Simulation summary

We ran DFT (r2SCAN) on an O atom (bonded to 1 In and 2 Ga; 3.92 Å from the defect) at an O vacancy holding one H (charge -1; as H on metal; the missing O was bonded to 2 In and 1 Zn; nearest metals In at 1.4 Å, In at 2.4 Å, Zn at 2.6 Å, Ga at 3.1 Å and In at 3.7 Å) in InGaZnO₄ in a low-density amorphous state at 4.75 g/cm³ (remark: not checked against measurements; a learned potential made the glass; metals trap two of the electrons, and in HSE06 such forms are almost never as stable as charge +1; without the cell's charged background, about 0.2 eV higher per unit of positive charge; with the core hole its sign may differ) and found that its initial-state O 1s binding-energy shift (relative to its element's mean in the defect-free film) is -0.27 eV and its initial-state O 1s binding-energy shift (relative to the same atom without the defect) is -0.36 eV.